Crystal	Space group	Functional	Result	experiment
In2Te3	Cm	r²SCAN+rVV10	electron effective mass along a direction 9° from [001] 0.19 m0; electron effective mass along b 0.25 m0; effective mass of electrons at an angle of 9° to the normal of the (100) plane 0.46 m0	In2Te3 (F-43m): electron mass 0.7 m_e (300 K)
CrTiO4	P2/c, monoclinic	r²SCAN+U	average electron effective mass 2.20 m0	-